[r2SCAN meta-GGA] BaYPt₂ in #123: atomic volume = 24.4 Å³/atom
[HSE06 hybrid DFT] CdZn₃S₃Se in #25, neutral point defect V_S (site 2 of 3), 32-atom host supercell, chemical potentials taken from the elemental phases (remark: doubtful: it includes the strain energy of another functional's geometry): defect formation energy = 2.95 eV
[MS0] Ag₂GeTe₃ (100) in #44, d_slab = 8.9 Å: electron affinity = 4.46 eV
[MACE-MPA-0 (machine-learned potential)] CaMg₁₄Zr in #123, neutral point defect V_Mg (site 2 of 5), 32-atom host supercell, chemical potentials taken from the elemental phases: defect formation energy = 0.84 eV